{"compound": "Mn₂Rb₃O₈", "space_group": "R3̄m", "method": "hybrid DFT (HSE06)", "calculated band gap [eV]": 0.2}
{"compound": "AlInZnTe₂Se₂", "space_group": "C2", "method": "hybrid DFT (HSE06)", "calculated band gap [eV]": 1.9}
{"compound": "Ba3Si2B6O16", "space_group": "P-1", "method": "hybrid DFT (HSE06)", "calculated band gap [eV]": 7.4}
{"compound": "Rh₂Sr₂Sb", "space_group": "C2/c", "method": "DFT (r2SCAN)", "calculated band gap [eV]": 0.0}
{"compound": "chromic sulfide", "space_group": "P3̄", "method": "hybrid DFT (HSE06)", "calculated band gap [eV]": 1.4, "measured": "Cr2S3 (phase not stated): band gap = 0.9 eV"}
{"compound": "V₂K₄O₅S₂", "space_group": "C2/m", "method": "hybrid DFT (HSE06)", "calculated band gap [eV]": 2.8}
{"compound": "Ba2LaZnSe5", "space_group": "Cmc21", "method": "hybrid DFT (HSE06)", "calculated band gap [eV]": 0.9}
{"compound": "WNd₆O₁₂", "space_group": "R3̄", "method": "DFT (r2SCAN)", "remark": "4f levels left out", "calculated band gap [eV]": 3.4}